{"compound": "Sr3YIrO6", "space_group": "R-3c", "method": "r²SCAN", "bulk modulus [GPa]": 119}
{"compound": "tetragonal ordered W0.2Mo0.8", "space_group": "I4/m", "method": "r²SCAN", "resistivity times mean free path along worst axis [×10⁻¹⁶ Ω m²]": 7.35}